{"compound": "cubic PbTiS3", "space_group": "Pm-3m", "system": "at 6 GPa", "method": "PBEsol", "calculated E_gap [eV]": 0.00}
{"compound": "bilayer Ruddlesden-Popper Sr3Mo2O7", "method": "WC", "calculated E_gap [eV]": 0.00}